Computed values

We ran r2SCAN on MgGeP2 [P-4m2] and found that its calculated Kane energy of the transition across the least direct gap is 1.57 eV and its calculated height of the onset of absorption above the band gap is 0.30 eV.
When Rb2SiF6 [Fm-3m] is calculated with r2SCAN, the density is 3.50 g/cm³, the energy above competing phases is -85 meV/atom and the cohesive energy is 4.69 eV/atom. Measurements on Rb2SiF6 (Fm-3m) find a density of 3.332 g/cm³.
When alpha-UNa$_2$O$_4$ is calculated with r2SCAN, the formation energy is -2.82 eV per atom. As measured, it has a formation enthalpy of -1892.4 kJ/mol (α, 298.15 K, solution calorimetry).
We ran r2SCAN on Rb2LiYBr6 elpasolite [Fm-3m] and found that its density is 3.76 g/cm³, its energy above competing phases is 9 meV/atom and its cohesive energy is 3.56 eV/atom. As measured, Rb2LiYBr6 (phase not stated) has a density of 3.8 g/cm³ (Ce-doped).
We ran r2SCAN on antiperovskite AlSc$_3$C [Pm$\bar{3}$m, no. 221] and found that its plasmonic quality −ε1/ε2 at 633 nm is 0.00, its reflectance at 633 nm is 40 % and its contrast of the reflectance between polarisations at 633 nm is 0 points.
When Co$_2$ThB$_2$C [I4/mmm, no. 139] is calculated with isotropic Eliashberg theory in PBEsol, the superconducting temperature by isotropic Eliashberg theory is 0.0 K.
We ran r2SCAN on Y$_2$C$_2$O$_{10}$S [P2$_1$2$_1$2, no. 18] and found that its calculated least direct gap is 6.05 eV.
When K2MoSe4 [Pnma] is calculated with r2SCAN, the electronic permittivity is 5.81.